DFT results

Within r²SCAN, tetragonal Mg-Pd-Ag compound MgPd12Ag3 in No. 123 is found to have a bare Drude plasma energy of 5.67 eV, a minimum Drude plasma frequency over polarization directions of 5.60 eV, a lowest plasmon frequency of 7.23 eV, a plasmonic FOM (−Re ε/Im ε) at 633 nm of 0.61, a solar absorptivity of the opaque material of 30 % and a fraction of daylight transmitted by a 10-nm-thick film of 26 %.

tetragonal Ti-Ta-Sn compound Ti5TaSn2 in No. 115 was studied in r²SCAN, where its bare Drude plasma energy equals 2.78 eV, its minimum Drude plasma frequency over polarization directions equals 2.70 eV, its lowest plasmon frequency equals 17.11 eV, its plasmonic FOM (−Re ε/Im ε) at 633 nm equals 0.03, its solar absorptivity of the opaque material equals 43 % and its fraction of daylight transmitted by a 10-nm-thick film equals 23 %.

Sc3Au4Zn2 in C2/m was studied in r²SCAN, where its bare Drude plasma energy equals 3.41 eV, its minimum Drude plasma frequency over polarization directions equals 3.18 eV, its lowest plasmon frequency equals 11.95 eV, its plasmonic FOM (−Re ε/Im ε) at 633 nm equals 0.06, its solar absorptivity of the opaque material equals 43 % and its fraction of daylight transmitted by a 10-nm-thick film equals 29 %.

trigonal La-Co-Rh compound La6Co2Rh in No. 162 was studied in r²SCAN+rVV10, where its bare Drude plasma energy equals 3.42 eV, its lowest plasmon frequency equals 10.22 eV, its plasmonic FOM (−Re ε/Im ε) at 633 nm equals 0.06, its solar absorptivity of the opaque material equals 41 %, its fraction of daylight transmitted by a 10-nm-thick film equals 24 % and its bandwidth of hyperbolic dispersion equals 0.00 eV.

Within r²SCAN, tetragonal Rh-Zn-Ga compound Rh2ZnGa in No. 123 is found to have a bare Drude plasma energy of 6.03 eV, a minimum Drude plasma frequency over polarization directions of 5.98 eV, a lowest plasmon frequency of 19.06 eV, a solar absorptivity of the opaque material of 43 %, a fraction of daylight transmitted by a 10-nm-thick film of 26 % and a bandwidth of hyperbolic dispersion of 0.00 eV.

Within r²SCAN, rhombohedral Ti-Co-In compound Ti3Co4In in No. 166 is found to have a bare Drude plasma energy of 2.40 eV, a minimum Drude plasma frequency over polarization directions of 2.32 eV, a lowest plasmon frequency of 15.01 eV, a solar absorptivity of the opaque material of 47 %, a fraction of daylight transmitted by a 10-nm-thick film of 15 % and a bandwidth of hyperbolic dispersion of 0.00 eV.

Within r²SCAN+rVV10, Ba5Te4I in Immm is found to have a bare Drude plasma energy of 2.40 eV, a minimum Drude plasma frequency over polarization directions of 2.28 eV, a lowest plasmon frequency of 1.10 eV, a width of the transparency window above the plasmon of 1.77 eV, a solar absorptivity of the opaque material of 77 % and a fraction of daylight transmitted by a 10-nm-thick film of 94 %.

monoclinic Sr-Ir-Au compound Sr6IrAu in No. 12 was studied in r²SCAN+rVV10, where its bare Drude plasma energy equals 2.55 eV, its minimum Drude plasma frequency over polarization directions equals 2.42 eV, its lowest plasmon frequency equals 4.83 eV, its width of the transparency window above the plasmon equals 0.00 eV, its plasmonic FOM (−Re ε/Im ε) at 633 nm equals 0.59 and its solar absorptivity of the opaque material equals 43 %.

Within r²SCAN, CaMg3Ga in P21/m is found to have a bare Drude plasma energy of 4.06 eV, a minimum Drude plasma frequency over polarization directions of 3.62 eV, a lowest plasmon frequency of 11.33 eV, a plasmonic FOM (−Re ε/Im ε) at 633 nm of 0.33, a solar absorptivity of the opaque material of 32 % and a fraction of daylight transmitted by a 10-nm-thick film of 19 %.

monoclinic Sc6SbS5 in No. 12 was studied in r²SCAN, where its bare Drude plasma energy equals 3.68 eV, its minimum Drude plasma frequency over polarization directions equals 3.11 eV, its lowest plasmon frequency equals 19.11 eV, its plasmonic FOM (−Re ε/Im ε) at 633 nm equals 0.32, its solar absorptivity of the opaque material equals 46 % and its fraction of daylight transmitted by a 10-nm-thick film equals 66 %.

CaLaPt2Zn4 in Amm2 was studied in r²SCAN, where its bare Drude plasma energy equals 4.07 eV, its minimum Drude plasma frequency over polarization directions equals 2.53 eV, its lowest plasmon frequency equals 12.22 eV, its plasmonic FOM (−Re ε/Im ε) at 633 nm equals 0.27, its solar absorptivity of the opaque material equals 38 % and its fraction of daylight transmitted by a 10-nm-thick film equals 29 %.

orthorhombic Sc-Co-Cu-Ga compound Sc2CoCuGa4 in No. 38 was studied in r²SCAN, where its bare Drude plasma energy equals 3.64 eV, its minimum Drude plasma frequency over polarization directions equals 2.66 eV, its lowest plasmon frequency equals 14.72 eV, its solar absorptivity of the opaque material equals 45 %, its fraction of daylight transmitted by a 10-nm-thick film equals 22 % and its bandwidth of hyperbolic dispersion equals 0.00 eV.

orthorhombic La-Cu-Al compound LaCu3Al2 in No. 65 was studied in r²SCAN, where its bare Drude plasma energy equals 5.00 eV, its minimum Drude plasma frequency over polarization directions equals 4.63 eV, its lowest plasmon frequency equals 13.94 eV, its plasmonic FOM (−Re ε/Im ε) at 633 nm equals 0.13, its solar absorptivity of the opaque material equals 39 % and its fraction of daylight transmitted by a 10-nm-thick film equals 24 %.

Within r²SCAN+rVV10, rhombohedral Zr2PSe2 in No. 166 is found to have a bare Drude plasma energy of 3.68 eV, a minimum Drude plasma frequency over polarization directions of 1.55 eV, a lowest plasmon frequency of 18.90 eV, an interband transition threshold of 0.48 eV, a solar absorptivity of the opaque material of 59 % and a fraction of daylight transmitted by a 10-nm-thick film of 47 %.

orthorhombic calcium nickel germanide Ca3Ni4Ge4 in No. 71 was studied in r²SCAN, where its bare Drude plasma energy equals 3.93 eV, its minimum Drude plasma frequency over polarization directions equals 2.57 eV, its lowest plasmon frequency equals 14.73 eV, its plasmonic FOM (−Re ε/Im ε) at 633 nm equals 0.49, its solar absorptivity of the opaque material equals 41 % and its fraction of daylight transmitted by a 10-nm-thick film equals 41 %.

Within r²SCAN, tetragonal Sc-Au compound ScAu2 in No. 139 is found to have a bare Drude plasma energy of 4.61 eV, a minimum Drude plasma frequency over polarization directions of 4.17 eV, a lowest plasmon frequency of 11.41 eV, a solar absorptivity of the opaque material of 51 %, a fraction of daylight transmitted by a 10-nm-thick film of 20 % and a bandwidth of hyperbolic dispersion of 0.00 eV.

tetragonal Ag-Au-Zn compound Ag3AuZn4 in No. 139 was studied in r²SCAN, where its bare Drude plasma energy equals 8.93 eV, its minimum Drude plasma frequency over polarization directions equals 8.83 eV, its lowest plasmon frequency equals 10.26 eV, its plasmonic FOM (−Re ε/Im ε) at 633 nm equals 1.5, its solar absorptivity of the opaque material equals 17 % and its fraction of daylight transmitted by a 10-nm-thick film equals 35 %.

Within r²SCAN, monoclinic Mg-Pd-Au compound Mg8PdAu2 in No. 12 is found to have a bare Drude plasma energy of 6.24 eV, a minimum Drude plasma frequency over polarization directions of 5.46 eV, a lowest plasmon frequency of 10.28 eV, a plasmonic FOM (−Re ε/Im ε) at 633 nm of 0.94, a solar absorptivity of the opaque material of 21 % and a fraction of daylight transmitted by a 10-nm-thick film of 25 %.

Within r²SCAN, tetragonal Y4CAsS2 in No. 139 is found to have a bare Drude plasma energy of 3.68 eV, a minimum Drude plasma frequency over polarization directions of 3.56 eV, a lowest plasmon frequency of 17.21 eV, a solar absorptivity of the opaque material of 65 %, a fraction of daylight transmitted by a 10-nm-thick film of 53 % and a bandwidth of hyperbolic dispersion of 0.00 eV.

Pd2CuZn3Ga3 in P-62m was studied in r²SCAN, where its bare Drude plasma energy equals 5.99 eV, its minimum Drude plasma frequency over polarization directions equals 5.46 eV, its lowest plasmon frequency equals 13.73 eV, its plasmonic FOM (−Re ε/Im ε) at 633 nm equals 0.47, its solar absorptivity of the opaque material equals 29 % and its fraction of daylight transmitted by a 10-nm-thick film equals 17 %.

Within r²SCAN+rVV10, monoclinic Y6Ge2BiSe3 in No. 12 is found to have a bare Drude plasma energy of 3.08 eV, a minimum Drude plasma frequency over polarization directions of 2.92 eV, a lowest plasmon frequency of 15.69 eV, an interband transition threshold of 0.70 eV, a solar absorptivity of the opaque material of 63 % and a fraction of daylight transmitted by a 10-nm-thick film of 43 %.

tetragonal Sc-Zr-Ti-Al compound ScZrTiAl in No. 129 was studied in r²SCAN, where its bare Drude plasma energy equals 2.33 eV, its minimum Drude plasma frequency over polarization directions equals 2.28 eV, its lowest plasmon frequency equals 15.17 eV, its plasmonic FOM (−Re ε/Im ε) at 633 nm equals 0.01, its solar absorptivity of the opaque material equals 39 % and its fraction of daylight transmitted by a 10-nm-thick film equals 20 %.

BaCa3Al8 in R3m was studied in r²SCAN, where its bare Drude plasma energy equals 4.85 eV, its minimum Drude plasma frequency over polarization directions equals 4.57 eV, its lowest plasmon frequency equals 12.40 eV, its plasmonic FOM (−Re ε/Im ε) at 633 nm equals 0.42, its solar absorptivity of the opaque material equals 34 % and its fraction of daylight transmitted by a 10-nm-thick film equals 25 %.

Within r²SCAN+rVV10, Y5SnTe4 in I4/m is found to have a bare Drude plasma energy of 4.34 eV, a minimum Drude plasma frequency over polarization directions of 4.16 eV, a lowest plasmon frequency of 15.65 eV, a solar absorptivity of the opaque material of 56 %, a fraction of daylight transmitted by a 10-nm-thick film of 46 % and a bandwidth of hyperbolic dispersion of 0.00 eV.